| crystal | symmetry | case | theory | result |
|---|---|---|---|---|
| PbHgS2 | Amm2 | - | DFT-LDA | density of states within about 0.2 eV of the Fermi energy 0.366 states/eV per atom; ⟨vF⟩ 3.936 10⁵ m/s |
| LaNiO3 | Pm-3m | at 2 GPa | LDA+U | density of states within about 0.2 eV of the Fermi energy 0.232 states/eV per atom |